DFT results

Within HSE06 on r2SCAN geometries, an O atom (bonded to 3 In and 1 Zn at 2.04 to 2.31 Å) in amorphous InGaZnO4 of low density (4.75 g/cm³) (defect-free, quenched sample 7) (remark: such values missed their lab check; a learned potential made the glass) is found to have a quadrupole coupling C_Q of ¹⁷O of 4.75 MHz.
Within DFT-LDA, vacancy-compensated antipolar Pbca-Hf0.5Zr0.5O2 (12.5 cation% La, 6.25 cation% Si, 3.12% of O sites vacant) (stress-free, one quasi-random Hf13Zr13La4Si2O62 cell) (remark: not checked against measurements) is found to have an energy relative to the polar Pca21 phase of -4.9 meV per formula unit.